Simulation summary

At the HSE06 ΔSCF on r2SCAN+rVV10 geometries level, a Sb atom (in C3H9ClSbSiTe; bonded to Cl and Te, and to O of the surface) of the adsorbed product of the step O-SbCl2* + Te(SiMe3)2 → O-SbCl(Te(SiMe3))* + SiMe3Cl (earlier: SbCl3 binds at O-H and loses Cl as HCl) on α-cristobalite SiO2(101) with 4.9 single silanols per nm² (coverage 0.61 per nm²) (remark: its lab check passed, but had no case like this; its calibration, in a metal, may not carry over; the product may have lower forms; less sure, as electrons probably drifted into a level that the hole pulls down) shows a core-level Sb 3d5/2 binding energy (from the vacuum level of the adsorbate-free surface, calibrated to one measured line) of 535.88 eV.